First-principles data

When the aqueous acid–base equilibrium [CrO2(O2)(H2O)] ⇌ H⁺ + [CrO2(O2)(OH)]⁻ (ligand, in any protonation state: peroxide) is calculated with ωB97M-V/SMD//B3LYP-D4 with 12 explicit outer waters plus a DLPNO-CCSD(T) correction found without them (remark: the same calculation in ωB97M-V/SMD missed its lab check; the method's mean absolute error on like measurements is 1.9 log units; a large T1 diagnostic), the ionisation constant pKa at 25 °C is 4.2.